V3Pd [P4/nmm] by r2SCAN meta-GGA -> G 55 GPa, E 148 GPa
Sc2TcSi2 [P4/mbm] by r2SCAN meta-GGA -> G 91 GPa, E 224 GPa
monoclinic Bi1 O2 S1 Sb1 [P2_1/m, No. 11] by r2SCAN+D4 -> G 14 GPa, E 35 GPa
ThHfMoRe3 [P63mc], no spin by r2SCAN meta-GGA -> G 9.8 GPa, E 28.9 GPa
Sr2SnO4 [Pbam] by r2SCAN+rVV10 -> G 59 GPa, E 151 GPa
tetragonal Co1 Ni1 Pt2 [P4/mmm, No. 123] by r2SCAN meta-GGA -> G 105 GPa, E 272 GPa
triclinic Be1 Bi7 Pd16 [P-1, No. 2] by DFT (PBEsol) -> G 24 GPa, E 67 GPa
orthorhombic Al2 As16 In12 Li1 Mg1 Mn1 [Fmm2, No. 42] by r2SCAN+rVV10 -> G 27 GPa, E 70 GPa
CrTiO3 [P-1] by r2SCAN+U -> G 97 GPa, E 252 GPa
ε-tantalum nitride [P-62m, No. 189] by r2SCAN meta-GGA -> G 199 GPa, E 497 GPa; vs observed: Young's modulus = 575.65 GPa (ε, 293 K)
monoclinic Cd1 Cu2 Se3 Si1 Te1 [Cm, No. 8] by r2SCAN meta-GGA -> G 25 GPa, E 67 GPa
orthorhombic Gd2 Mn2 O7 [Ima2, No. 46] by r2SCAN meta-GGA -> G 92 GPa, E 238 GPa
triclinic Cr1 O6 W1 [P-1, No. 2] by r2SCAN+U+rVV10 -> G 41 GPa, E 96 GPa
B9C2N9 [Cm] by r2SCAN+rVV10 -> G 102 GPa, E 249 GPa
orthorhombic Ag1 Cs1 Hf1 Te3 [Cmcm, No. 63] by r2SCAN+rVV10 -> G 19 GPa, E 46 GPa
orthorhombic B4 Er3 Rh1 [Pmmm, No. 47] by r2SCAN meta-GGA -> G 96 GPa, E 237 GPa
orthorhombic lithium digermanate [Ccc2, No. 37] by r2SCAN+rVV10 -> G 38 GPa, E 96 GPa
orthorhombic O5 Ta1 V1 [Pnma, No. 62] by r2SCAN+U+rVV10 -> G 45 GPa, E 120 GPa
Ti3TaC3Sb2 [P21/m] by r2SCAN meta-GGA -> G 44 GPa, E 109 GPa
α-VTeO4 [P21/c] by r2SCAN+U+rVV10 -> G 33 GPa, E 80 GPa
BaAl2ON2 [Pca21] by r2SCAN+rVV10 -> G 40 GPa, E 99 GPa
Sr3Ge2As4 [P-1] by DFT (PBEsol) -> G 30 GPa, E 74 GPa
tetragonal C4 U1 Zr3 [I4/mmm, No. 139] by r2SCAN meta-GGA -> G 143 GPa, E 355 GPa
orthorhombic Ag11 Be1 Mg4 [Amm2, No. 38] by r2SCAN meta-GGA -> G 26 GPa, E 70 GPa
rhombohedral Al1 F6 La1 [R-3, No. 148] by r2SCAN meta-GGA -> G 50 GPa, E 125 GPa
orthorhombic Al1 Ca1 Cs1 Te3 [Cmcm, No. 63] by r2SCAN+rVV10 -> G 9 GPa, E 22 GPa
cubic Ca4 Ge6 Ir7 [Im-3m, No. 229] by r2SCAN meta-GGA -> G 87 GPa, E 216 GPa
TiAl3-type TaPt3 by r2SCAN meta-GGA -> G 118 GPa, E 311 GPa
hexagonal Al1 Cu6 Ga2 [P-62m, No. 189] by DFT (PBEsol) -> G 51 GPa, E 136 GPa
Mg7Nb18O36 [P-3m1] by r2SCAN meta-GGA -> G 74 GPa, E 182 GPa
monoclinic Cs2 Cu2 Ge1 S6 Ti1 [C2, No. 5] by r2SCAN+rVV10 -> G 11 GPa, E 27 GPa
orthorhombic Bi1 O5 Rb1 Si1 [Pna2_1, No. 33] by r2SCAN meta-GGA -> G 48 GPa, E 119 GPa